Task: estimate the DFT-PBE result for IrCo2NiAl4 (space group Pmmm) (-2.25% biaxial strain in the (001) plane, other dimensions held).
Answer: density of states within about 0.2 eV of the Fermi level 0.437 states/eV per atom, spin polarisation near the Fermi level 12.63 % and largest spin moment on one atom 0.249 μB

Q: What does DFT-PBE give for C15 HfZn2?
A: The density of states within about 0.2 eV of the Fermi level is 1.178 states/eV per atom.

Q: What does rev-vdW-DF2 give for ZrSe2 (space group Fm-3m) (remark: doubtful)?
A: The density of states within about 0.2 eV of the Fermi level is 0.480 states/eV per atom.

Task: estimate the DFT-PBEsol result for MnNbO4 (space group I-4m2).
Answer: density of states within about 0.2 eV of the Fermi level 0.253 states/eV per atom, spin polarisation near the Fermi level 81.68 % and largest spin moment on one atom 3.278 μB

Task: estimate the DFT-PBEsol result for BaZn2Sn2 (space group P4/nmm) (+2% biaxial strain in the (001) plane, other dimensions held) (remark: doubtful).
Answer: density of states within about 0.2 eV of the Fermi level 0.324 states/eV per atom

Task: estimate the rVV10 result for rock salt BiSe.
Answer: density of states within about 0.2 eV of the Fermi level 0.727 states/eV per atom and mean Fermi velocity 9.872 10⁵ m/s

Q: What does DFT-r2SCAN give for SnPbGe2 (space group Pmm2) (+1.5% shear deformation between [010] and [100])?
A: The density of states within about 0.2 eV of the Fermi level is 0.146 states/eV per atom, the energy relative to the unstrained cell is 0.381 meV/atom and the shear stress is 0.268 GPa.

Task: estimate the DFT-PBEsol result for a sheet of Re2VS4Se2.
Answer: density of states within about 0.2 eV of the Fermi level 0.395 states/eV per atom

Q: What does DFT-PBEsol give for TaVRh2 (space group P4/mmm)?
A: The density of states within about 0.2 eV of the Fermi level is 0.925 states/eV per atom and the mean Fermi velocity is 3.930 10⁵ m/s.

Q: What does DFT (LDA) give for CrMnO4 (space group Cmmm) (pressurized to 5 GPa)?
A: The density of states within about 0.2 eV of the Fermi level is 0.456 states/eV per atom, the spin polarisation near the Fermi level is -52.59 % and the largest spin moment on one atom is 2.177 μB.

Q: What does revPBE give for In2AuSn (space group P3m1)?
A: The density of states within about 0.2 eV of the Fermi level is 0.487 states/eV per atom.

Q: What does RPBE give for LiAg7 (space group Fm-3m) (+1.6% [110] uniaxial strain, lateral dimensions fixed)?
A: The density of states within about 0.2 eV of the Fermi level is 0.273 states/eV per atom.